Simulation summary

1. germanium (111) surface, fully chlorine-terminated with one Cl per top Ge atom, after adsorbing 4.8 Cl per nm², removal of one surface atom as GeCl4(g), lateral cell area of 1.25 nm²: rev-vdW-DF2//r2SCAN+rVV10 (remark: not checked against measurements; a rebuilt layer, which a real surface needn't reach; an upper bound) lowest removal energy found among the sites, with any ligands supplied by the surface 1.96 eV
2. 4H-SiC(000-1) surface with every top-layer C capped by one H, after 9.2 H per nm² are exchanged for Cl, removal of one surface atom as SiCl(g), lateral cell area of 0.98 nm²: RPBE//r2SCAN+rVV10 (remark: not checked against measurements; a rebuilt layer, which a real surface needn't reach; an upper bound; on the hexagonally stacked one of this polytype's two terraces) lowest removal energy found among the sites, with any ligands supplied by the surface 4.69 eV
3. wurtzite-structure ZnO (10-10) facet taken from the bare state to a surface loading of 6.0 H atoms per nm², removal of one surface atom as H2O(g), lateral cell area of 1.34 nm²: r2SCAN+rVV10 (remark: not checked against measurements; an upper bound) lowest removal energy found among the sites, with any ligands supplied by the surface 1.72 eV
4. initially bare Ir(100), after adsorbing 13.6 Br per nm², removal of one surface atom as IrBr3(g), 1.18 nm² cell: RPBE//r2SCAN+rVV10 (remark: not checked against measurements; a rebuilt layer, which a real surface needn't reach; an upper bound) lowest removal energy found among the sites, with any ligands supplied by the surface 0.55 eV
5. initially bare ZrN(100) after substitution of 2.4 N/nm² by O, removal of one surface atom as NO(g), lateral cell area of 0.84 nm²: rev-vdW-DF2//r2SCAN+rVV10 (remark: not checked against measurements; an upper bound) lowest removal energy found among the sites, with any ligands supplied by the surface 10.20 eV
6. originally adsorbate-free amorphous InGaZnO<sub>4</sub> following an uptake of 6.0 HBr per nm², removal of one surface atom as InBr3(g), lateral cell area of 1.16 nm²: rev-vdW-DF2//r2SCAN+rVV10 (remark: not checked against measurements; a rebuilt layer, which a real surface needn't reach; an upper bound; one patch of a glass that a learned potential made) lowest removal energy found among the sites, with any ligands supplied by the surface 3.98 eV
7. initially clean Au(111) after adsorption of 3.4 O atoms per nm², removal of one surface atom as AuO(g), lateral cell area of 0.87 nm²: rev-vdW-DF2//r2SCAN+rVV10 (remark: not checked against measurements; a rebuilt layer, which a real surface needn't reach; an upper bound) lowest removal energy found among the sites, with any ligands supplied by the surface 4.19 eV
8. Si(111)-(2×2) with adatoms and rest atoms, originally bare, with an adsorbed HF density of 5.9 nm⁻², removal of one surface atom as SiF4(g), lateral cell area of 1.53 nm²: RPBE//r2SCAN+rVV10 (remark: not checked against measurements; a rebuilt layer, which a real surface needn't reach; an upper bound) lowest removal energy found among the sites, with any ligands supplied by the surface 5.80 eV
9. diamond(111), with one H on each top C atom, after adsorbing 1.1 HCl per nm², removal of one surface atom as CCl(g), 0.88 nm² cell: HSE06//r2SCAN+rVV10 (remark: not checked against measurements; a rebuilt layer, which a real surface needn't reach; an upper bound) lowest removal energy found among the sites, with any ligands supplied by the surface 10.16 eV
10. GaAs (110) surface, bare before adsorption, with 5.9 × 10¹⁴ Br atoms/cm² adsorbed, removal of one surface atom as GaBr(g), lateral cell area of 1.35 nm²: r2SCAN+rVV10 (remark: not checked against measurements; a rebuilt layer, which a real surface needn't reach; an upper bound) lowest removal energy found among the sites, with any ligands supplied by the surface 2.65 eV
11. F-substituted TiO<sub>2</sub>-terminated tetragonal SrTiO<sub>3</sub>(001), initially bare, with 2.5 O per nm² each swapped for 2 F, removal of one surface atom as TiF4(g), lateral cell area of 1.21 nm²: HSE06//r2SCAN+rVV10 (remark: not checked against measurements; an upper bound) lowest removal energy found among the sites, with any ligands supplied by the surface 4.63 eV
12. β-Si3N4(0001) with 6.0 OH and 6.0 NH per nm², after adsorbing 1.3 HF per nm², removal of one surface atom as NH3(g), 1.50 nm² cell: RPBE//r2SCAN+rVV10 (remark: not checked against measurements; a rebuilt layer, which a real surface needn't reach; an upper bound; the starting surface has a lower form) lowest removal energy found among the sites, with any ligands supplied by the surface 0.41 eV